formula; system; method; remark; result
anatase-type TiO2 containing 1 oxygen vacancy and 1 Ti-site Zn for every 8 formula units; stress-free monoclinic cell (Cm), most stable ordering examined, axes of the anatase prototype with a ≤ b, constant-strain values for one domain at 0 K; DFT-LDA; "the same calculation in r2SCAN+rVV10 missed its lab check; the cell is polar, so this may be a frozen ferroelectric's response"; "average static dielectric constant 39.7; static dielectric tensor component εaa 33.3; static permittivity in the b direction 63.1; static dielectric constant along c 22.6"
Pb-substituted m-phase ZrO2 (P21/c) with a Pb cation fraction of 9.38% and a compensating O-vacancy fraction of 4.69%; relaxed lattice parameters and positions (zero stress), one Zr29Pb3O61 SQS, no configurational averaging; DFT-LDA; -; "mean strain-clamped static permittivity, electronic plus ionic 21.4; smallest principal value of εr^S (static) 18.3; middle eigenvalue of the static dielectric tensor at fixed strain 22.6; highest principal static k value at fixed strain 23.5"
t-phase ZrO2 (P42/nmc) with 3.12% Ba (cation-site basis) and 1.56% compensating O vacancies (O-site basis); film constrained in plane to the (111) net of the polar phase, biaxially strained by +1%, own lowest-energy orientation, alloy modeled by one Zr31BaO63 SQS; DFT (PBEsol); "the same calculation in r2SCAN+rVV10 missed its lab check; the tetragonal cell is distorted, and is tetragonal only on average"; "mean strain-clamped static permittivity, electronic plus ionic 34.9; static relative permittivity perpendicular to the film plane, strain held fixed, 4-fold axis inclined about 55° to the normal 32.0; smallest principal value of εr^S (static) 24.6; middle eigenvalue of the static dielectric tensor at fixed strain 35.7; highest principal static k value at fixed strain 44.2"
Sr-substituted m-phase Hf0.5Zr0.5O2 (P21/c) with a Sr cation fraction of 3.12% and a compensating O-vacancy fraction of 1.56%; film constrained in plane to the (111) net of the polar phase, biaxially strained by +3%, own lowest-energy orientation, alloy modeled by one Zr16Hf15SrO63 SQS; r2SCAN+rVV10; not checked against measurements; "mean strain-clamped static permittivity, electronic plus ionic 19.9; zero-frequency out-of-plane permittivity, strain-clamped, with long axis roughly 55° and twofold axis roughly 55° from the film normal and the normal in the obtuse monoclinic angle 20.5; direction-averaged optical permittivity 4.80; smallest principal value of εr^S (static) 16.5; middle eigenvalue of the static dielectric tensor at fixed strain 20.9; highest principal static k value at fixed strain 22.3"